Simulation summary

Formula & Space group & Case & Method & Result \\
\hline
Ba$_{2}$BrKO$_{6}$ & R$\bar{3}$, No. 148 & keeping the KBa$_{2}$O$_{6}$I lattice & HSE & theoretical VBM–CBM gap 3.31 eV \\
HfS$_{7}$SeSn$_{3}$ & R3m, No. 160 & biaxially strained by -2.4% in the (0001) plane, cell otherwise fixed & AM05 & theoretical VBM–CBM gap 0.49 eV \\
Bi$_{2}$O$_{4}$Sr & C2/m, No. 12 & external pressure of 2 GPa & HSE06+D3(BJ) & theoretical VBM–CBM gap 3.55 eV \\
CdCsP$_{2}$Sb & C2/m, No. 12 & - & r²SCAN & average nearest-neighbor distance at the 6-coordinate Sb site 3.254 Å \\